the reaction HCHO* → HCO* + H* on Rh(111); RPBE//rev-vdW-DF2 (remark: not checked against measurements); reaction energy relative to isolated adsorbed species, without coadsorbate interactions -0.49 eV
reaction Mo(acac)2* + O* → Mo(acac)* + CH3C(O)2CHC(CH3)O* on Mo(110), acac: acetylacetonate; optB88-vdW//rev-vdW-DF2 (remark: this method puts whole depositions too far uphill); reaction energy relative to isolated adsorbed species, without coadsorbate interactions 1.50 eV
silicon (100) surface in the 2×1 reconstruction with one fluorine atom at each end of every dimer, etch step (*Si)2(*SiF)SiF + HF(g) → (*Si)2SiF2 + *SiHF (HF breaking the Si-Si dimer bond; doped with P; P in place of a subsurface Si, two bonds from the site), simulation cell of 1.18 nm²; r2SCAN+rVV10 (remark: not checked against measurements; a state is metallic, and so sensitive to the k-mesh; for very heavy doping, and the dopant's effect is uncertain by about 0.1 eV); product energy minus the sum of the isolated reactant energies -1.56 eV
amorphous SiBCN with 8 at.% H (Si₂₈B₂₄N₅₄C₈H₁₀ model), reaction Si-N + H2O → Si-OH + H-N of one molecule with one Si-N bond, for a single Si–N bond of 1.71 Å chosen as representative, the attacked Si having 3 N and 1 C nearest neighbours and the leaving N having 1 H and 2 Si, at 114° and 128° to the bond; PBE0-D3(BJ) on r2SCAN+rVV10 geometries (remark: the same calculation in r2SCAN+rVV10 missed its lab check on reaction energies; the glass is a bond-switching model; this glass's gap and easiest reactions may be those of defects; the attacked bond doesn't fully break); energy of reaction from the separated gas molecule and glass, negative when energetically favored 1.14 eV
Si₂H₆* → SiH₃SiH₂* + H* on Si-terminated HfSi(210) (b < c < a); RPBE//rev-vdW-DF2 (remark: not checked against measurements); reaction energy relative to isolated adsorbed species, without coadsorbate interactions -0.40 eV
amorphous HfO₂ with 6.7 OH per 100 Å² of surface, reaction O-H* + PH2(tBu) → O-PH(tBu)* + H2 (PH2(tBu) = (tert-butyl)phosphine), A = 1.19 nm² per cell; ωB97M-V//r2SCAN+rVV10 (remark: not checked against measurements; one patch of a glass that a learned potential made; other bonds change too); ΔEr for non-interacting reactants going to non-interacting products 0.50 eV
reaction cyclo[C(C(C)2)CCC(CH3)(O)CHCH]* → cyclo[C(CC)CCC(CH3)(O)CHCH]* + C* on Ru(10-11); RPBE//rev-vdW-DF2 (remark: not checked against measurements); reaction energy relative to isolated adsorbed species, without coadsorbate interactions -0.70 eV
amorphous SiO₂ with 4.1 OH per 100 Å² of surface, reaction [C2H3O2]* + Ru(acac)2(CO)2 → [C2H3O2]Ru(acac)2(CO)* + CO (Ru(acac)2(CO)2 = bis(acetylacetonato)dicarbonylruthenium) at a full inhibitor layer of acetic acid (bound by AcOH + OH* → C2H3O2* + H2O; 3.4 per nm²), less one molecule per cell,, A = 1.45 nm² per cell; rev-vdW-DF2//r2SCAN+rVV10 (remark: not checked against measurements; one patch of a glass that a learned potential made; the slab has a lower form); final-state energy with products adsorbed, relative to reactants at infinite separation 0.50 eV
elementary step BF₂* + * → BF* + F* on W(110); optB88-vdW//rev-vdW-DF2 (remark: not checked against measurements); reaction energy relative to isolated adsorbed species, without coadsorbate interactions -0.53 eV
reaction Rh(acac)2* → Rh(acac)* + acac* on Al/Rh-terminated RhAl(110), acac: acetylacetonate; optB88-vdW//rev-vdW-DF2 (remark: this method puts whole depositions too far uphill); reaction energy relative to isolated adsorbed species, without coadsorbate interactions -0.53 eV
NH₂/NH-terminated amorphous Si₃N₄ (4.3 NH₂/nm², 4.3 NH/nm²), reaction N-H* + Ru(acac)3 → N-Ru(acac)2* + Hacac (Ru(acac)3 = tris(acetylacetonato)ruthenium), A = 2.33 nm² per cell; rev-vdW-DF2//r2SCAN+rVV10 (remark: not checked against measurements; its edge-sharing tetrahedra may be unusually reactive; one patch of a glass that a learned potential made; the slab has a lower form); final-state energy with products adsorbed, relative to reactants at infinite separation 0.11 eV; ΔEr for non-interacting reactants going to non-interacting products 0.79 eV; annealed-surface reaction energy, separated reactants to separated products -0.03 eV; product desorption energy 0.68 eV
bond scission in SiHF* yielding SiH* + F* on TiSi₂(111) (Strukturbericht C54, Si-terminated, 17.6 preadsorbed Si* per nm²), in-plane cell area 1.36 nm²; r2SCAN+rVV10//rev-vdW-DF2 (remark: not checked against measurements; the surface itself rearranges; the layer rearranges into a lower form than its reference; an adsorbed state may be short-lived; the layer has a lower arrangement that the search missed; the search may have missed a lower arrangement of the layer); reaction energy relative to isolated adsorbed species, without coadsorbate interactions 0.08 eV
HCN_ads → CN_ads + H_ads on silicon-terminated Mo₅Si₃(110); optB88-vdW//rev-vdW-DF2 (remark: not checked against measurements); reaction energy relative to isolated adsorbed species, without coadsorbate interactions -0.27 eV
the reaction H2* → 2 H* on Si-terminated tetragonal MoSi2(112) precovered with 16.9 F per nm², 1.24 nm² cell; r2SCAN+rVV10//rev-vdW-DF2 (remark: not checked against measurements; the surface itself rearranges; may include a further rebuilding of the surface); reaction energy relative to isolated adsorbed species, without coadsorbate interactions -0.14 eV
the reaction CH3N(CH3)CH2CN(CH3)CH3* → CH3N(CH3)CCH2* + N(CH3)2* on Al/Ni-terminated NiAl(110); rev-vdW-DF2 (remark: not checked against measurements); reaction energy relative to isolated adsorbed species, without coadsorbate interactions -0.07 eV
SiCl₂I₂_ads → SiClI₂_ads + Cl_ads on silicon-terminated tetragonal WSi₂(112); rev-vdW-DF2 (remark: not checked against measurements; an adsorbate has partly split); reaction energy relative to isolated adsorbed species, without coadsorbate interactions -0.56 eV